HSE06 ΔSCF on r2SCAN geometries predicts that an O atom (of a hydroxyl; neighbours Ga at 2.02 Å (which has 5 O), Ga at 2.06 Å (5 O), Zn at 2.06 Å (5 O); H at 0.985 Å; 0.98 Å from the defect) at interstitial H (charge +1; as a hydroxyl; nearest metals Ga at 2.6 Å, Zn at 2.6 Å, Ga at 2.6 Å, Ga at 2.9 Å and Ga at 3.3 Å) in amorphous In-Ga-Zn oxide (In:Ga:Zn = 2:3:1) (remark: a learned potential made the glass; without the cell's charged background, about 0.2 eV higher per unit of positive charge) has an O 1s core-level binding energy shift relative to the O average in the defect-free film of 1.58 eV.